Computed values

We ran CHGNet 0.3.0 (machine-learned potential) on Ru2Co2Ni (P2/m) (-1% biaxial strain in the (001) plane) (remark: without LO-TO splitting) and found that its ω_max(Γ) is 238 cm⁻¹.
When CaLa2Te3 (P-3m1) is calculated with DFT-PBEsol (remark: without LO-TO splitting), the ω_max(Γ) is 170 cm⁻¹.
We ran DFT-PBEsol on In2Ga3P4Sb (Imm2, #44) (with the lattice vectors of Ga3In2As4Sb) (remark: without LO-TO splitting) and found that its ω_max(Γ) is 313 cm⁻¹.
We ran PET-OMat-S (machine-learned potential) on Cd2Ge2AsP2Sb (C2, #5) (remark: without LO-TO splitting) and found that its ω_max(Γ) is 319 cm⁻¹.
We ran MACE-MPA-0 (machine-learned potential) on Ga5AlSb4As2 (P3m1) (remark: without LO-TO splitting) and found that its ω_max(Γ) is 274 cm⁻¹.
When LiLuAg2P2 (P-3m1) is calculated with MACE-MPA-0 (machine-learned potential) (remark: without LO-TO splitting), the ω_max(Γ) is 330 cm⁻¹.
When WSc6O12 (R-3, #148) is calculated with DFT-r2SCAN (remark: without LO-TO splitting), the ω_max(Γ) is 840 cm⁻¹.
We ran DFT-r2SCAN on HgZn2AgMg2 (C2/m, #12) (biaxially strained by +2.25% in the (001) plane) (remark: without LO-TO splitting) and found that its ω_max(Γ) is 235 cm⁻¹.
When Na2RbP (R-3m, #166) is calculated with DFT (LDA) (remark: without LO-TO splitting), the ω_max(Γ) is 228 cm⁻¹.
We ran MACE-MPA-0 (machine-learned potential) on LaSb2O4I (P4/mmm) (remark: without LO-TO splitting) and found that its ω_max(Γ) is 481 cm⁻¹.
When Sn3Ba2O8 (C2/m, #12) (biaxially strained by +0.75% in the (001) plane) is calculated with DFT-r2SCAN (remark: without LO-TO splitting), the ω_max(Γ) is 618 cm⁻¹.
We ran DFT-r2SCAN on cubic NiP2 (remark: without LO-TO splitting) and found that its ω_max(Γ) is 492 cm⁻¹.
When PtRuP (F-43m, #216) is calculated with BLYP (remark: without LO-TO splitting), the ω_max(Γ) is 267 cm⁻¹.
We ran DFT-r2SCAN on CuPtY2 (Fm-3m, #225) (remark: without LO-TO splitting) and found that its ω_max(Γ) is 178 cm⁻¹.
When BaCaS2 (R-3m) is calculated with DFT-HSE06 (remark: without LO-TO splitting), the ω_max(Γ) is 249 cm⁻¹.
When CuAu-type InAgS2 is calculated with DFT-r2SCAN (remark: without LO-TO splitting), the ω_max(Γ) is 292 cm⁻¹.